Calculated properties

At the r2SCAN+rVV10 level, Rb4SnSbI3 (P3m1) shows an atomic volume of 43.6 Å^3/atom.